{"compound": "copper", "space_group": "Fm-3m", "system": "pair of substitutional manganese (replacing copper) and interstitial nitrogen atoms, 108-atom host supercell", "method": "r2SCAN", "remark": "not checked against measurements", "E_bind for the most energetically favourable geometry found (positive if bound) [eV]": 0.574}
{"compound": "one Sr atom on defect-free freestanding single-layer InSe", "method": "RPBE on r2SCAN+rVV10 geometries", "remark": "the same calculation in r2SCAN+rVV10 missed its lab check; may not be converged; a lower state that displaces an atom of the sheet isn't counted", "binding energy at the most stable site, relative to the free atom (positive = bound) [eV]": 0.91}
{"compound": "Ni adatom on freestanding 1H-MoS2 (monolayer) with a triple S-column vacancy around one ring", "method": "HSE06+rVV10 on r2SCAN+rVV10 geometries", "remark": "the same calculation in r2SCAN+rVV10 missed its lab check", "binding energy at the most stable site, relative to the free atom (positive = bound) [eV]": 3.70, "saddle-point energy for permeation relative to the free atom [eV]": -2.67, "energy at the most stable site relative to an adatom on the pristine sheet [eV]": -1.40, "relative energy of the pass-through transition state (zero: adatom on pristine sheet) [eV]": -0.36}
{"compound": "single K atom on freestanding graphene with an alternating N/O-substituted divacancy of 4 rim atoms", "method": "rev-vdW-DF2 on r2SCAN+rVV10 geometries", "remark": "the same calculation in r2SCAN+rVV10 missed its lab check", "binding energy at the most stable site, relative to the free atom (positive = bound) [eV]": 2.46, "energy at the most stable site relative to an adatom on the pristine sheet [eV]": -1.21}
{"compound": "isolated Ta atom on substrate-free 1H-NbS2 single layer with a through-thickness S divacancy, one S atom missing from each face at the same lateral site", "method": "r2SCAN+rVV10 on rev-vdW-DF2 geometries", "remark": "this method missed its lab check; includes a lasting relaxation of the sheet; noisy, as this method makes the sheet falsely magnetic", "binding energy at the most stable site, relative to the free atom (positive = bound) [eV]": 7.84, "saddle-point energy for permeation relative to the free atom [eV]": -6.01, "energy at the most stable site relative to an adatom on the pristine sheet [eV]": -0.41, "relative energy of the pass-through transition state (zero: adatom on pristine sheet) [eV]": 1.42}
{"compound": "one Na atom on free-standing nanoporous graphene with a H-terminated one-ring pore (6 C atoms removed, 6 rim atoms each bonded to one H)", "method": "r2SCAN+rVV10", "remark": "this method missed its lab check", "binding energy at the most stable site, relative to the free atom (positive = bound) [eV]": 0.78, "saddle-point energy for permeation relative to the free atom [eV]": 0.29, "energy change on moving one Na atom from the bulk to its most stable site [eV]": 0.36, "transition-state energy of through-layer migration, bulk sodium as reference [eV]": 1.42, "energy at the most stable site relative to an adatom on the pristine sheet [eV]": 0.15, "relative energy of the pass-through transition state (zero: adatom on pristine sheet) [eV]": 1.21}
{"compound": "aluminum", "space_group": "Fm-3m", "system": "pair of substitutional copper (replacing aluminum) and interstitial boron atoms, 108-atom host supercell", "method": "PBEsol on rescaled r2SCAN geometries", "remark": "not checked against measurements; takes r2SCAN's k-mesh correction, which is too large for this functional; may not be converged with the k-mesh", "E_bind for the most energetically favourable geometry found (positive if bound) [eV]": 0.059}
{"compound": "one Cr atom on substrate-free graphene with a hexagonal six-atom vacancy whose 6 undercoordinated edge atoms are exchanged for N", "method": "RPBE on r2SCAN+rVV10 geometries", "remark": "the same calculation in r2SCAN+rVV10 missed its lab check", "binding energy at the most stable site, relative to the free atom (positive = bound) [eV]": 3.90, "energy at the most stable site relative to an adatom on the pristine sheet [eV]": -3.95}